Calculated properties

DFT (PBE) gives NaGeI₃ in P2₁/m a mean atomic volume of 41.8 A^3/atom.
DFT (r2SCAN) predicts that PdRuOs₄ in Cmme (remark: doubtful) has a magnetization M of 0.57 Bohr magnetons per atom.
DFT (PBE) gives an atomically thin sheet of Sn₂SSe₃ (remark: doubtful) an ionization potential of 6.06 eV.
LDA+U gives CuGaO₂ in P3m1 (+1% isotropic strain within the (0001) plane) a N(E) within ~0.4 eV of EF of 0.286 states/eV per atom, a degree of spin polarisation around EF of -30.44 % and a maximum spin magnetic moment on a single atom of 0.303 μB.